Computed values

Calculations on monoclinic C<sub>6</sub>Br<sub>3</sub>F<sub>3</sub> (C2/c) with rev-vdW-DF2 yield a calculated minimum direct band gap of 2.663 eV.